crystal, space group, case, functional, remark, result
triclinic C₁₀H₈Br₂F₂N₂Pd, P-1, -, r2SCAN+rVV10, -, effective mass of electrons 2.28 mₑ
orthorhombic FeAg₃F₇, Cmmm, -, DFT-r2SCAN, -, mean atomic volume 14.0 Å^3/atom
rhombohedral Mg₂MoInO₆, R3, +2% biaxial strain in the (0001) plane, MS1, -, largest local magnetic moment (spin contribution) 0.857 μ_B; strain energy per atom 8.196 meV atom⁻¹; mean biaxial stress (tension positive) 6.130 GPa
hcp aluminum, P6₃/mmc, -1.6% uniaxial strain along [0001], DFT (LDA), "doubtful: the k-mesh, or the interpolation on it, may be too coarse", "strain energy per atom 2.505 meV atom⁻¹; σ (uniaxial, tension positive) -3.036 GPa"
monoclinic C₂Cl₄, P2₁/c, at 2 GPa, HSE06+D3, -, calculated smallest direct gap 4.677 eV; mh* (harmonic average over directions) 2.603 mₑ
triclinic Pt₂NiPdTe₈, P-1, -, DFT-r2SCAN, -, N(E) within ~0.4 eV of EF 0.429 states/eV per atom
hexagonal K₂Cu, P6/mmm, -, RPA@r2SCAN, -, E_form 0.45 eV/atom
monoclinic C₂H₆O₆, P2₁/c, at 3 GPa, rVV10, doubtful, mh* (harmonic average over directions) 1.620 mₑ